restructured bare (010)-oriented beta-Ga2O3 surface after exchanging 2.9 × 10¹⁴ O atoms/cm² for 2 Cl apiece, A = 1.37 nm² per surface cell; r²SCAN+rVV10 (remark: a rebuilt layer, which a real surface needn't reach); no. of broken back bonds (whole cell) 3